| crystal | case | functional | remark | result |
|---|---|---|---|---|
| gaseous AsEt⁻ | doublet, anion of: ethylarsenic | ωB97X-D3(BJ) | - | Hirshfeld charge on As -0.66 e; Hirshfeld charge on the ethyl group -0.34 e; Hirshfeld atomic spin population of arsenic 0.91; Hirshfeld ρ_spin(C₂H₅) 0.09 |
| gaseous As(OMe)2⁻ | singlet, anion of: dimethoxoarsenic | ωB97X-D3(BJ) | - | Hirshfeld charge on As -0.26 e; q_Hirshfeld per OCH₃ ligand -0.37 e |
| gaseous AsH2(OH) | name: hydroxyarsine | ωB97X-D3(BJ) | - | Hirshfeld charge on As 0.21 e; Hirshfeld charge on each terminal H atom bonded to the central As -0.03 e; charge on the hydroxy group from Hirshfeld population analysis -0.15 e |
| gaseous AsO2F | name: fluorodioxoarsenic | ωB97X-D3(BJ) | - | Hirshfeld charge on As 0.78 e; q_Hirshfeld per O atom -0.32 e; Hirshfeld charge on F -0.14 e |
| gaseous AsH2(OtBu)⁻ | doublet, anion of: (tert-butoxy)arsine | ωB97X-D3(BJ) | the ion is at best metastable | Hirshfeld charge on As -0.23 e; Hirshfeld charge on each terminal H atom bonded to the central As -0.06 e; total Hirshfeld charge of the OC(CH₃)₃ fragment -0.65 e; Hirshfeld atomic spin population of arsenic 0.69; integrated spin density per monoatomic H ligand of the central As (Hirshfeld partitioning) 0.02; Hirshfeld-integrated spin density ρ_s on the tert-butoxide group 0.26 |
| gaseous AsF4 | name: arsenic tetrafluoride | ωB97X-D3(BJ) | - | Hirshfeld charge on As 0.66 e; least positive Hirshfeld charge at a single F center -0.18 e; most positive stockholder (Hirshfeld) charge of any F atom -0.15 e; Hirshfeld atomic spin population of arsenic 0.50; lowest Hirshfeld spin population on a single F atom 0.04; highest Hirshfeld spin population among the fluorine atoms 0.21 |
| gaseous As(SiMe3)Cl2 | name: dichloro(trimethylsilyl)arsine | ωB97X-D3(BJ) | - | Hirshfeld charge on As 0.18 e; Hirshfeld charge on the trimethylsilyl ligand 0.10 e; q_Hirshfeld per Cl atom -0.14 e |
| gaseous AsO2⁺ | singlet, cation of: arsenic dioxide | ωB97X-D3(BJ) | - | Hirshfeld charge on As 1.05 e; q_Hirshfeld per O atom -0.03 e |
| gaseous AsF4⁺ | singlet, cation of: arsenic tetrafluoride | ωB97X-D3(BJ) | - | Hirshfeld charge on As 1.04 e; q_Hirshfeld per F atom -0.01 e |
| gaseous AsHBr2⁺ | doublet, cation of: dibromoarsine | ωB97X-D3(BJ) | - | Hirshfeld charge on As 0.50 e; Hirshfeld charge on H 0.10 e; q_Hirshfeld per Br atom 0.20 e; Hirshfeld atomic spin population of arsenic 0.52; Hirshfeld atomic spin population of hydrogen 0.08; Hirshfeld atomic spin population of each Br 0.20 |
| gaseous As(SiMe3)Cl2⁺ | doublet, cation of: dichloro(trimethylsilyl)arsine | ωB97X-D3(BJ) | - | Hirshfeld charge on As 0.41 e; Hirshfeld charge on the trimethylsilyl ligand 0.54 e; q_Hirshfeld per Cl atom 0.03 e; Hirshfeld atomic spin population of arsenic 0.57; Hirshfeld spin population on the trimethylsilyl ligand 0.20; Hirshfeld atomic spin population of each Cl 0.12 |
| gaseous AsH2(OiPr)⁻ | doublet, anion of: isopropoxyarsine | ωB97X-D3(BJ) | the ion is at best metastable | Hirshfeld charge on As -0.25 e; Hirshfeld charge on each terminal H atom bonded to the central As -0.07 e; OiPr Hirshfeld charge -0.62 e; Hirshfeld atomic spin population of arsenic 0.72; integrated spin density per monoatomic H ligand of the central As (Hirshfeld partitioning) 0.02; isopropoxide Hirshfeld spin population 0.23 |
| gaseous As(SH)⁻ | doublet, anion of: (sulfanyl)arsenic | ωB97X-D3(BJ) | - | Hirshfeld charge on As -0.67 e; net Hirshfeld charge on the hydrosulfide ligand -0.33 e; Hirshfeld atomic spin population of arsenic 0.88; Hirshfeld spin population on the sulfanyl ligand 0.13 |
| gaseous AsH(SiH3)⁺ | singlet, rearranged, cation of: hydrido(silyl)arsenic | ωB97X-D3(BJ) | - | Hirshfeld charge on As 0.24 e |
| gaseous AsEt2 | name: diethylarsenic | ωB97X-D3(BJ) | - | Hirshfeld charge on As 0.10 e; net Hirshfeld charge on each C2H5 ligand -0.05 e; Hirshfeld atomic spin population of arsenic 0.86; Hirshfeld spin population on each ethyl ligand 0.07 |
| gaseous AsF3 | name: arsenic trifluoride | ωB97X-D3(BJ) | - | Hirshfeld charge on As 0.57 e; q_Hirshfeld per F atom -0.19 e |
| gaseous AsH2(NEtMe)⁺ | doublet, cation of: (ethylmethylamino)arsine | ωB97X-D3(BJ) | the ion is at best metastable | Hirshfeld charge on As 0.38 e; Hirshfeld charge on each terminal H atom bonded to the central As 0.04 e; Hirshfeld group charge of the methylethylamido (NMeEt) ligand 0.55 e; Hirshfeld atomic spin population of arsenic 0.13; integrated spin density per monoatomic H ligand of the central As (Hirshfeld partitioning) 0.03; Hirshfeld spin population on the NEtMe ligand 0.82 |
| gaseous AsCl2(SMe)⁻ | doublet, anion of: dichloro(methanethiolato)arsine | ωB97X-D3(BJ) | - | Hirshfeld charge on As 0.07 e; least positive Hirshfeld charge at a single Cl center -0.44 e; most positive stockholder (Hirshfeld) charge of any Cl atom -0.43 e; Hirshfeld charge on the methanethiolato ligand -0.20 e; Hirshfeld atomic spin population of arsenic 0.76; lowest Hirshfeld spin population on a single Cl atom 0.04 |
| gaseous AsH2(iPr)⁺ | doublet, cation of: isopropylarsine | ωB97X-D3(BJ) | - | Hirshfeld charge on As 0.54 e; Hirshfeld charge on each terminal H atom bonded to the central As 0.07 e; Hirshfeld partial charge of the i-Pr group 0.31 e; Hirshfeld atomic spin population of arsenic 0.77; integrated spin density per monoatomic H ligand of the central As (Hirshfeld partitioning) 0.04; Hirshfeld spin population on the isopropyl ligand 0.15 |
| gaseous AsOBr2⁻ | singlet, anion of: dibromooxoarsenic | ωB97X-D3(BJ) | - | Hirshfeld charge on As 0.22 e; Hirshfeld charge on O -0.48 e; q_Hirshfeld per Br atom -0.37 e |
| gaseous AsH2(NHMe) | name: (methylamino)arsine | ωB97X-D3(BJ) | - | Hirshfeld charge on As 0.16 e; lowest Hirshfeld charge on a terminal H atom bonded to the central As -0.04 e; Hirshfeld charge of the most positive terminal H attached to the central As -0.02 e; Hirshfeld charge on the methylamido ligand -0.10 e |
| gaseous AsH(SiH3) | name: hydrido(silyl)arsenic | ωB97X-D3(BJ) | - | Hirshfeld charge on As 0.01 e; net Hirshfeld charge on the single-atom hydrogen ligand of the central arsenic -0.01 e; net charge on the silyl ligand from Hirshfeld analysis 0.00 e; Hirshfeld atomic spin population of arsenic 0.88; integrated spin density on the monoatomic H ligand of the central As (Hirshfeld partitioning) 0.02; integrated Hirshfeld spin density on the silyl group 0.10 |
| gaseous AsFBr | name: bromofluoroarsenic | ωB97X-D3(BJ) | - | Hirshfeld charge on As 0.30 e; Hirshfeld charge on F -0.20 e; Hirshfeld charge on Br -0.10 e; Hirshfeld atomic spin population of arsenic 0.82; Hirshfeld atomic spin population of fluorine 0.07; Hirshfeld atomic spin population of bromine 0.11 |
| gaseous AsEt2⁻ | singlet, anion of: diethylarsenic | ωB97X-D3(BJ) | - | Hirshfeld charge on As -0.44 e; net Hirshfeld charge on each C2H5 ligand -0.28 e |
| gaseous AsH2(OEt)⁻ | doublet, anion of: ethoxyarsine | ωB97X-D3(BJ) | the ion is at best metastable | Hirshfeld charge on As -0.27 e; Hirshfeld charge on each terminal H atom bonded to the central As -0.07 e; Hirshfeld partial charge of the ethoxo group -0.60 e; Hirshfeld atomic spin population of arsenic 0.72; integrated spin density per monoatomic H ligand of the central As (Hirshfeld partitioning) 0.03; Hirshfeld spin population on the ethoxy ligand 0.23 |
| gaseous AsCl2(NHMe)⁺ | doublet, cation of: dichloro(methylamino)arsine | ωB97X-D3(BJ) | the ion is at best metastable | Hirshfeld charge on As 0.51 e; q_Hirshfeld per Cl atom -0.01 e; Hirshfeld charge on the methylamido ligand 0.49 e; Hirshfeld atomic spin population of arsenic 0.06; Hirshfeld atomic spin population of each Cl 0.03; Hirshfeld spin population on the methylamido ligand 0.88 |